When ordered Al0.75Ga0.25N (P3m1) is calculated with PBE+D3(BJ) (remark: doubtful: it includes the strain energy of another functional's geometry), the energy of mixing from AlN and GaN in the P63mc structure is 6.416 meV/atom.
We ran PBEsol on ordered Al0.5Ga0.5N (P3m1) (remark: doubtful: the cell and its end members may not have kept one structure) and found that its energy of mixing from AlN and GaN in the P63mc structure is 7.910 meV/atom.